First-principles data

r2SCAN meta-GGA predicts that Y10PdCd3 (space group P63/mmc) has an electron count per formula unit in the interstitial region of 0.94. GW (G0W0@r2SCAN) predicts that Cu2 Se1 Si1 Te2 (space group Cmc2₁) has a computed minimum direct energy gap of 1.21 eV, a computed E_gap with SO coupling of 1.00 eV and a computed smallest same-k valence-to-conduction gap with SOC of 1.10 eV. r2SCAN+rVV10 with HSE06 band edges predicts that the P4/mmm Sr₂Nb₅O₉(001)/Pnma PbCl₂(100) contact (remark: this method failed a lab check: a barrier's change between two metals on one substrate) has an E_c − E_F at the interface of 0.13 eV. r2SCAN+rVV10 gives the 189Os Mössbauer spectrum of Br2 Cl4 Os1 Tl2 (space group C2/m) an Os quadrupole coupling constant of 20.46 mm/s, an osmium electric field gradient (V_zz) of 28.7 ×10²¹ V/m² and an Os quadrupolar asymmetry parameter η_Q of 0.25. r2SCAN with HSE06 band edges gives Sn on Bi's site in α-Bi2O3 (space group P21/c) (site 4e at 0.02 0.18 0.36) a ZPL (h⁺ capture at q = -1) of 1.70 eV, a relaxation energy for hole capture in charge state -1 of 0.89 eV, a mean phonon energy ħω for hole capture at q = -1 of 39 meV, a lower limit of the Huang-Rhys parameter for hole capture at q = -1 of 22.6, a classical barrier for nonradiative hole capture in charge state -1 of 0.19 eV and a photoluminescence peak energy for radiative recombination of a valence-band hole with the defect in charge state -1 of 0.82 eV. r2SCAN+rVV10 predicts that Ca3 I3 P1 (space group I4₁32) (at 300 K) has a median mean free path Λ of thermal energy carriers of 39 nm, a median phonon group velocity (heat-carrying modes) of 1.8 km s⁻¹ and a median lifetime of heat-carrying phonons of 27 ps. r2SCAN with spin–orbit coupling predicts that Mn6GeSi (space group P4/mmm) has a magneto-crystalline anisotropy energy density K_MCA of -0.63 MJ/m³ and a magnetocrystalline anisotropy (MCA) of -0.069 meV per magnetic atom. r2SCAN meta-GGA predicts that Sc4PtCu2Al (space group R-3m) has a platinum electric field gradient (V_zz) of 2.27 ×10²¹ V/m² and a Pt quadrupolar asymmetry parameter η_Q of 0.00. r2SCAN shifted to the HSE06 gap gives Sr6Ir5O15 (space group R32) a 589 nm refractive index of 4.34. r2SCAN meta-GGA predicts that Ni3 Pt1 (space group P4/mmm) has a platinum electric field gradient (V_zz) of 7.66 ×10²¹ V/m² and a Pt quadrupolar asymmetry parameter η_Q of 0.00. r2SCAN with spin–orbit coupling gives Ni1 Pt3 Rh4 (space group I4/mmm) a magneto-crystalline anisotropy energy density K_MCA of 1.44 MJ/m³, a magnetocrystalline anisotropy (MCA) of 1.0 meV per magnetic atom, an anisotropy field B_a of 8.4 T, a magnetic hardness parameter of 3.12 and an upper limit of the energy product of 37 kJ/m³. r2SCAN+rVV10 with HSE06 band edges gives Amm2 BaTiO₃(010) on top of R-3m KBiS₂(10-14) (remark: this method missed its lab check) a conduction band offset E_c(BaTiO₃) − E_c(KBiS₂) of 0.18 eV. r2SCAN meta-GGA predicts that Ge1 Mg1 Sr1 (space group Pnma) has an electron polaron effective mass of 0.32 mₑ. r2SCAN meta-GGA gives As1 F1 Ir1 La1 (space group P4/nmm) an iridium electric field gradient (V_zz) of -8.52 ×10²¹ V/m² and an Ir quadrupolar asymmetry parameter η_Q of 0.00. r2SCAN meta-GGA predicts that Ti1 W1 (space group I4/mmm) has a hyperbolic bandwidth of 0.00 eV. r2SCAN meta-GGA predicts that La1 N3 Ta1 (space group C2/m) has an ω_p of 2.84 eV, a Fermi velocity v_F (rms) of 4.87 ×10⁵ m/s, a product of electrical resistivity ρ and carrier mean free path λ of 32.0 ×10⁻¹⁶ Ω m², a ħω_p,min of 0.89 eV, a maximum plasma energy ħω_p of 3.81 eV and a ρ × λ (best axis) of 19.1 ×10⁻¹⁶ Ω m².